DFT results

r²SCAN ΔSCF on r²SCAN+rVV10 geometries run on bare Mo(110), O atom (bonded to Ru, and to 3 Mo of the surface; one of 3 alike) of intact adsorbed RuO4, coverage 0.89 per nm² (remark: not checked against measurements; partly dissociated, with a bond stretched by over 18%; at best metastable, as a reacted form is lower) finished: O 1s BE shift (after adding the work function of the surface without adsorbates, reference: O attached to Ru in RuO4 vapor) = -3.82 eV, initial-state O 1s chemical shift referenced to Ru-bonded O in the free RuO4 molecule, after adding the surface's pre-adsorption work function = -0.89 eV, final-state term of ΔBE(O 1s) vs. O bonded to Ru in gas-phase RuO4, after adding the work function Φ of the adsorbate-free surface = -2.93 eV